First-principles data

cubic Zr₆Ni₇Al₁₆ [Fm3̄m, No. 225]
functional: DFT (r2SCAN)
remark: −3.08 eV on another face
r2SCAN-calculated adsorption energy E_ads for CO: -3.30 eV

(0001) hexagonal Rh₅B₄ surface [P6₃/mmc, No. 194]
functional: DFT (r2SCAN)
r2SCAN-calculated adsorption energy E_ads for CO: -1.936 eV

(011̄8) rhombohedral UHfTa₂C₄ surface [R3m, No. 160]
functional: DFT (r2SCAN)
r2SCAN-calculated adsorption energy E_ads for CO: -2.247 eV

(0 1 1̄) triclinic Ni₃Pt₂ surface [P1̄, No. 2]
functional: DFT (r2SCAN)
r2SCAN-calculated adsorption energy E_ads for CO: -1.759 eV

(1 1 0) orthorhombic Hf₃Ni₄As₄ surface [Immm, No. 71], slab: large
functional: DFT (r2SCAN)
r2SCAN-calculated adsorption energy E_ads for CO: -1.289 eV

(1 1 0) cubic Ru₂CrSi surface [Fm3̄m, No. 225]
functional: DFT (r2SCAN)
r2SCAN-calculated adsorption energy E_ads for CO: -2.158 eV

(0 1 0) orthorhombic MoPt₂Si₃ surface [Pmc2₁, No. 26], slab: large
functional: DFT (r2SCAN)
r2SCAN-calculated adsorption energy E_ads for CO: -1.275 eV

Ti5ZnGa3 [P63/mcm], (10-10) surface
functional: DFT (r2SCAN)
r2SCAN-calculated adsorption energy E_ads for CO: -2.922 eV

rhombohedral dimolybdenum trioxide (Mo₂O₃) [R3̄c, No. 167], (011̄2) surface plane
functional: DFT (r2SCAN)
remark: relaxed again to a c axis 13% longer than its try's
r2SCAN-calculated adsorption energy E_ads for CO: -1.58 eV
r2SCAN-calculated adsorption energy E_ads for H₂O: -1.44 eV
adsorption energy of CO relative to that of H₂O at the r²SCAN level: -0.14 eV

(0001) hexagonal Ta₃AlC₂ surface [P6₃/mmc, No. 194], slab: large
functional: DFT (r2SCAN)
r2SCAN-calculated adsorption energy E_ads for CO: -2.891 eV

(0001) hexagonal TbNi₂Al surface [P6₃/mmc, No. 194]
functional: DFT (r2SCAN)
r2SCAN-calculated adsorption energy E_ads for CO: -2.45 eV

titanium(III) nitride (TiN), (1 0 0) surface plane
functional: DFT (r2SCAN)
r2SCAN-calculated adsorption energy E_ads for CO: -0.71 eV